| Formula | Symmetry | Case | Method | Remark | Result |
|---|---|---|---|---|---|
| amorphous Si3N4 surface with 4.3 NH2 nm⁻² and 4.3 NH nm⁻² | - | reaction N-H* + Ru(PhEt)(Et-chd) → N-Ru(Et-chd)(PhEt·H)* (Ru(PhEt)(Et-chd) = (1-ethyl-1,4-cyclohexadiene)(ethylbenzene)ruthenium) at a full inhibitor layer of acetylacetone (enol) (bound by Hacac + NH2* → C5H7O2* + NH3; 3.4 per nm²), less one molecule per cell,, 1.16 nm² supercell | r2SCAN+rVV10 | not checked against measurements; a higher saddle may lie on the way; its edge-sharing tetrahedra may be unusually reactive; one patch of a glass that a learned potential made; the slab has a lower form | E_TS relative to the separated reactants 2.09 eV; activation barrier relative to the adsorbed state 2.94 eV; E_TS(inhibited) − E_TS(uninhibited), each at its best site 1.12 eV |
| In-substituted Si3Ge (P-4m2, 6.25% of Ge atoms replaced, dopant density 7.5×10²⁰ cm⁻³) | - | ordered alloy, neutral dopants in a periodic supercell, undoped r2SCAN lattice parameters, without SOC | r2SCAN meta-GGA | the same calculation in HSE06 missed its lab check | hole optical mass 0.353 m_0; unscreened plasma energy ħω_p 1.72 eV |
| Ta2N | P-31m | H trapped at a vacancy of N, the lowest of the inequivalent N sites, H next to 6 Ta | r2SCAN meta-GGA | - | lowest of the three local vibrational mode energies of H (host atoms fixed) 86 meV; H vibrational energy ħω (middle of three modes, frozen host lattice) 96 meV; highest of the three localised-mode energies of hydrogen (frozen host) 96 meV |
| C absorbed interstitially just under the Al-terminated (001) surface of CuAl2 (θ phase) | - | C in its lowest-energy position at 2.15–4.3 Å depth, 1.4 atoms nm⁻² | rev-vdW-DF2 | - | largest shift in a host atom's position 0.47 Å; elastic energy of the host crystal 0.57 eV |